{"compound": "bare, unpassivated (110) RuAl", "system": "surface Ru atom (bonded to 6 Al and 4 Ru, and to Cl of the adsorbate; 0.1 Å above the adsorbate-free surface's top heavy atom; one of 2 alike) beside reacted AlMe2Cl (split into C2H6Al (on Ru) and Cl (on Al and Ru)), coverage 1.00 per nm²", "method": "RPBE ΔSCF on r²SCAN+rVV10 geometries", "remark": "its lab check passed, but had no case like this; other products may be lower", "Ru 3d5/2 chemical shift referenced to the substrate's own Ru 3d5/2 line [eV]": -0.05}